WMoGeSi$_{3}$ in #38, (010) face, 4.6 Å slab | DFT (r2SCAN) | surface energy γ 2.10 J m-2
In$_{4}$P$_{3}$As in #1, Cd replacing In (site 1 of 4), sublattice concentration 1/16 | DFT (PBEsol) | cell parameter a 4.182 angstrom | b lattice parameter 7.269 angstrom | cell parameter along the c axis 7.247 angstrom | mean dopant-site bond length (CN = 4) 2.558 angstrom | change in cell volume per atom -0.285 %
Na4Mg4SbP3 in Cm | MACE-MPA-0 (machine-learned potential) | polycrystalline shear modulus in the Voigt-Reuss-Hill approximation 13.81 GPa | Young's modulus E in the Hill approximation 35.29 GPa | largest normal-mode wavenumber at the simulation cell's Brillouin-zone center 410.8 cm⁻¹ | ΔE$_{mix}$ vs. P63mc NaMgP and P63mc NaMgSb 25.67 meV per atom | Poisson's ratio ν$_{H}$ in the Hill approximation 0.278 | longitudinal wave speed c$_{L}$ in a polycrystal 4.658 km/s
NbN, slab model of the (11-20) surface, around 8 angstroms thick, outermost niobium swapped out for tantalum | DFT (PBE) | mean nearest-neighbour distance 2.107 angstrom | thickness excluding van der Waals radii 5.959 angstrom | nearest-neighbour distance from a substitution site to the rest of the slab 2.021 angstrom
PdZnAl$_{4}$ in #166, neutral Pd-on-Zn antisite defect, 24-atom host supercell, chemical potentials taken from the elemental phases | PET-OMAD-S (machine-learned potential) | formation enthalpy -1.89 eV
Ga$_{3}$AlAsP$_{2}$Sb in #39, Si replacing Al, sublattice concentration 1/4 | DFT (PBEsol) | cell parameter a 8.008 angstrom | b lattice parameter 8.102 angstrom | cell parameter along the c axis 11.14 angstrom | mean dopant-site bond length (CN = 4) 2.342 angstrom | change in cell volume per atom -0.495 %
MnBi$_{2}$Se$_{2}$Te$_{2}$ in #166 | PW91 | harmonic average of the effective mass of holes over crystal directions 0.283 m_e | highest spin moment of any atom 4.459 Bohr magnetons
Cd2HgCl6 in C2/m, sheet, 2 layers | HSE06@PBE | conduction band minimum below the vacuum level 4.59 eV